Computed values

r²SCAN on r²SCAN+rVV10 geometries run on (101)-oriented α-cristobalite SiO2 with surface concentrations of 2.4 × 10¹⁴ OSi(CH3)3/cm² and 2.4 × 10¹⁴ OH/cm², O atom (in O3; bonded to 2 O) of reacted O3 (turned into CH3O3 (with CH3 from the slab, on Si)), coverage 0.61 × 10¹⁴ cm⁻² (remark: one of several forms of this termination; other products may be lower; less sure, as electrons probably drifted into a level that the hole pulls down) finished: atoms-in-molecules (AIM) charge on O with the core vacancy present and its charge counted = 0.01 e, core-hole-induced increase in the adsorbate's Bader electron count (overestimates CT) = 0.41